First-principles data

Compound; System; Functional; Change in zero-point energy on adsorption, before reaction [eV]; Change in zero-point energy from the separated reactants to the product [eV]
bare NiO(100); ligand transfer O* + Hhfac → O-H* + hfac*, which hands hfac to a top Ni atom (originally bonded to 5 O), 1.38 nm² cell; r2SCAN+rVV10; -0.01; -0.03